First-principles data

Within r2SCAN+U, TlCoGaO4 [Imma] is found to have a Tl 6s PDOS per atom integrated over occupied states of 0.7, a band center ε_6s − E_VBM of occupied Tl states of -5.97 eV, a Tl 6p PDOS per atom integrated over occupied states of 0.7, a band center ε_6p − E_VBM of occupied Tl states of -3.89 eV, a Co 3d PDOS per atom integrated over occupied states of 7.2 and a band center ε_3d − E_VBM of occupied Co states of -2.54 eV.
Within r2SCAN+U, Cd5O25P6V3 [C2/c] is found to have a Cd 4d PDOS per atom integrated over occupied states of 10, a band center ε_4d − E_VBM of occupied Cd states of -7.91 eV, a V 3d PDOS per atom integrated over occupied states of 3.0, a band center ε_3d − E_VBM of occupied V states of -2.80 eV, a P 3p PDOS per atom integrated over occupied states of 1.0 and a band center ε_3p − E_VBM of occupied P states of -6.72 eV.
CoGaSn2Te [P4/mmm] was studied in DFT-r2SCAN, where its Co 3d PDOS per atom integrated over occupied states equals 8.0, its occupied Co 3d band center relative to the Fermi level equals -1.81 eV, its Ga 4s PDOS per atom integrated over occupied states equals 1.5, its occupied Ga 4s band center relative to the Fermi level equals -5.31 eV, its Ga 4p PDOS per atom integrated over occupied states equals 1.8 and its Sn 5s PDOS per atom integrated over occupied states equals 1.6.
Within DFT-r2SCAN, ordered Zr2.5Ti0.5In2 [P4/mmm] is found to have a Zr 4d PDOS per atom integrated over occupied states of 3.1, an occupied Zr 4d band center relative to the Fermi level of -1.50 eV, a Ti 3d PDOS per atom integrated over occupied states of 2.7, an occupied Ti 3d band center relative to the Fermi level of -1.15 eV, an In 5s PDOS per atom integrated over occupied states of 1.1 and an occupied In 5s band center relative to the Fermi level of -6.15 eV.
KO8TeV2 [C2/m] was studied in DFT-r2SCAN, where its K 3p PDOS per atom integrated over occupied states equals 6.0, its occupied K 3p band center relative to the Fermi level equals -13.12 eV, its V 3d PDOS per atom integrated over occupied states equals 2.9, its occupied V 3d band center relative to the Fermi level equals -5.08 eV, its Te 5s PDOS per atom integrated over occupied states equals 1.0 and its occupied Te 5s band center relative to the Fermi level equals -10.10 eV.
Within r2SCAN+rVV10, Rb2PtAs2S6 [P-3] is found to have a Rb 4p PDOS per atom integrated over occupied states of 6.0, a band center ε_4p − E_VBM of occupied Rb states of -10.90 eV, a Pt 5d PDOS per atom integrated over occupied states of 8.2, a band center ε_5d − E_VBM of occupied Pt states of -4.30 eV, an As 4s PDOS per atom integrated over occupied states of 1.7 and a band center ε_4s − E_VBM of occupied As states of -10.64 eV.
Within DFT-r2SCAN, AsNi3Zn2 [R-3m] is found to have a Ni 3d PDOS per atom integrated over occupied states of 9.0, an occupied Ni 3d band center relative to the Fermi level of -2.18 eV, a Zn 3d PDOS per atom integrated over occupied states of 10, an occupied Zn 3d band center relative to the Fermi level of -7.65 eV, an As 4s PDOS per atom integrated over occupied states of 1.6 and an occupied As 4s band center relative to the Fermi level of -13.02 eV.
Within DFT-r2SCAN, AlBaCa [I4mm] is found to have a Ba 5p PDOS per atom integrated over occupied states of 6.0, an occupied Ba 5p band center relative to the Fermi level of -14.30 eV, an Al 3p PDOS per atom integrated over occupied states of 3.0 and an occupied Al 3p band center relative to the Fermi level of -1.20 eV.